DFT results

vdW-DF3-opt1 run on SrPdAl3 in I4mm, +2.25% shear strain between [001] and [110] finished: density of states within about 0.2 eV of the Fermi level = 0.459 states/eV per atom, energy relative to the unstrained cell = 1.252 meV/atom, shear stress = 0.880 GPa